Calculated properties

## CaFeTaO$_{5}$ (C2/c, No. 15)
r2SCAN+U results
gap slope with pressure: 12.2 meV/GPa
calculated gap slope with log volume: -1.06 eV
log moment slope with log volume: 0.02
hydrostatic bulk modulus: 86.7 GPa